ZrSiO4 (I41/amd), interstitial Mo / HSE06 / shortest Mo–O separation, defect charge 0: 2.14 Å / shortest Mo–O separation, defect charge -2: 2.14 Å